Computed values

Cu diffusion along the Σ3 (112)[1-10] symmetric tilt grain boundary in fcc Rh; RPBE (remark: the same calculation in r2SCAN missed its lab check); segregation energy from the energetically most favorable site in bulk rhodium (negative if exothermic) -0.12 eV
N diffusion along the coincidence interface of Rh(111) with TiN(001), surface cell ratio 16:11, misorientation 4.3°, ε1 = 2.4% and ε2 = -0.8% in TiN; RPBE (remark: the same calculation in r2SCAN missed its lab check; an idealized interface); segregation energy from the energetically most favorable site in bulk rhodium (negative if exothermic) -1.16 eV